Computed values

- SnSi3 [Pmma]: PBEsol lattice constant a 3.956 Å, lattice constant b 8.128 Å, lattice constant c 5.709 Å, density 3.672 g/cm³, mean distance to the nearest neighbour 2.416 Å, shortest distance between two atoms other than H 2.360 Å